Calculated properties

We ran LAK on r²SCAN geometries on an O atom (bonded to 1 In, 2 Ga and 1 Zn at 1.89 to 2.26 Å) in low-density a-InGaZnO4 (ρ = 4.75 g/cm³) (defect-free, quenched sample 1) (remark: such values missed their lab check; a learned potential made the glass) and found that its ¹⁷O quadrupole coupling constant (C_Q) is -1.73 MHz.
We ran scalar-relativistic r²SCAN on an isolated pair of neutral Sn and Ba atoms (lowest electronic state found, relative to the separate atoms) (remark: not checked against measurements) and found that its interaction energy ΔE_int at 2.4 Å is 0.283 eV, its interaction energy ΔE_int at 2.6 Å is -0.907 eV and its interaction energy ΔE_int at 2.8 Å is -1.470 eV.
We ran RPBE//r²SCAN+rVV10 on the reaction Cl* + H* → HCl(g) (recombinative desorption) at the two atoms of one dimer (Ge-Cl and Si-H) on Ge(001)-(2×1):H surface, apart from the reacting sites (2.56 nm² cell) (remark: r2SCAN+rVV10 missed its lab check on barriers; the saddle may be that of another motion) and found that its forward activation energy is 1.98 eV, its reverse activation barrier measured from the adsorbed final state is 0.00 eV and its overall activation energy, largest rise from any state to a later one, with desorption included is 1.99 eV.
When an Au interstitial in α-Al2O3 (net spin 0 μB at charge +5 and 1 μB at charge +4) is calculated with r2SCAN meta-GGA (remark: the same atoms are lower as another defect; one charge is never the lowest (negative U); an unsure charge correction; one charge would lose its carrier to a band; such values missed their lab check), the effective vibrational energy ħΩ of the charge +5 state along the +5/+4 configuration coordinate is 60 meV, the relaxation energy in charge state +4, from the equilibrium geometry of charge state +5 is 1.37 eV, the mean number of phonons emitted (Huang–Rhys factor) on relaxing in charge state +4 from the charge +5 geometry is 21 and the effective vibrational energy ħΩ of the charge +4 state along the +5/+4 configuration coordinate is 58 meV.
When a top Hf atom (originally bonded to 6 F) carrying 2 I (the surface has 2 F fewer) on (100) facet of HfF4 (1.52 nm² cell) is calculated with r²SCAN+rVV10 (remark: a state may be metastable), the atoms-in-molecules (AIM) Bader charge of Hf is 2.67 e, the summed ligand Bader charge is -1.00 e, the outward atomic displacement of Hf is 0.00 Å, the length of the shortest bond between Hf and a surface atom is 2.07 Å and the number of surface bonds retained by the Hf atom is 5.
We ran HSE06 hybrid DFT on a Cl interstitial in CdI2-type HfS2 (with the pure elements as reservoirs) (remark: a lower state may be missing; the guest may have taken a host atom's site; not checked against measurements) and found that its formation energy (EF = Eg/2) is 1.00 eV, its lowest-formation-energy charge state at midgap is 1 e and its defect formation energy ΔHD,q (q = +1, EF = EV) is 0.09 eV.
We ran PBEsol ΔSCF on r²SCAN+rVV10 geometries on an I atom (bonded to Hf; one of 4 alike) of intact adsorbed HfI4 on Si(100)-(2×1), with one OH and one H on each dimer, and every OH on the same side of the row (coverage 0.85 per nm²) (remark: its lab check passed, but had no case like this) and found that its BE(I 3d5/2) relative to E_vac of the surface prior to adsorption (single-line experimental calibration) is 624.12 eV.
We ran DD-PBE0 on HSE06 geometries on a Fe-for-Hf substitution in monoclinic ZrHfO4 (Pc) (polar orthorhombic phase, Hf and Zr in alternate (001) planes, charge -1, spin 5/2, about C1 symmetry, nucleus: Fe with 6 O at 1.97 to 2.23 Å, part of the defect and with the most spin) and found that its spin-up minus spin-down electron count in the atom's Voronoi cell is 4.276 electrons.
We ran r²SCAN on HSE06 geometries on a Cu interstitial next to a N-for-O substitution in α-quartz SiO2 (charge +2, spin 1, about C1 symmetry, nucleus: Si with 3 O at 1.57 to 1.64 Å and 1 N at 1.77 Å, 1.77 Å from the atom with the most spin, mean of 2 alike) and found that its spin-up minus spin-down electron count in the atom's Voronoi cell is -0.005 electrons.
We ran r2SCAN meta-GGA on cubic Ge (Fd-3m) (in shear on (001) along [100], other stresses relaxed) and found that its lowest phonon frequency on a small supercell's q-grid at shear strain γ = 21% (zone-center acoustic modes omitted, negative for an unstable mode) is 2.08 THz.
We ran DD-RSH-CAM on a H interstitial in rhombohedral NbLiO3 (R3c) (remark: a lower state may be missing; not checked against measurements) and found that its (+/0) level relative to the valence band maximum is 5.13 eV and its (+/0) level's depth below the conduction band minimum is 1.16 eV.
We ran r²SCAN + Landauer transport on the Si-terminated fluorite CoSi2(111) / CsCl-type IrAl(110) junction (listed from the bottom up, strained by up to 2.3%, each crystal's close-packed rows turned from the last one's by 9°) (remark: this method missed its lab check on sharp joins of pure metals; an idealized interface) and found that its Sharvin-corrected specific resistance is 5.57 fΩ m², its average electron backscattering probability at the interface for incidence from the lower CoSi2 is 84.2 %, its mean interface reflection probability for electrons from the upper IrAl is 59.2 % and its Landauer conductance per unit area is 0.1287 ×10¹⁵ S/m².
When a Ga vacancy near the interface of pseudomorphic Al0.5Ga0.5N on GaN(0001) (6.0 Å into the Al0.5Ga0.5N from interface 2, the N face, (000-1), of GaN against Al0.5Ga0.5N, at a site bonded to 4 N, Fermi level at the VBM of GaN, against α-Ga) is calculated with HISS (remark: one site in one model; a broken-symmetry spin state; a hybrid's energy for a metal is a doubtful reference; not checked against measurements), the ΔHf (q = +1) is 6.90 eV.
We ran RPBE//rev-vdW-DF2 on CH2CCHCCH2 adsorbed on Mo(111) (remark: the same calculation in rev-vdW-DF2 missed its lab check) and found that its ΔE_form (ref. CH4(g) and H2(g)) is 5.62 eV.
We ran rev-vdW-DF2 with HSE06 band edges on a Ta-for-Hf substitution in monoclinic HfO2 (with the pure elements as reservoirs) (remark: not checked against measurements) and found that its formation energy (EF = Eg/2) is 1.64 eV and its lowest-formation-energy charge state at midgap is 1 e.
When the reaction Ir(EtCp)(cod)* → Ir(cyclo[C(CHCH3)CHCHCHCH])(cod)* + H* on Si-terminated IrSi(011) (axes b < a < c) (cod: 1,5-cyclooctadiene) is calculated with r²SCAN+rVV10//rev-vdW-DF2 (remark: this method puts whole depositions too far uphill), the ΔEr (each adsorbed species calculated separately) is -1.54 eV.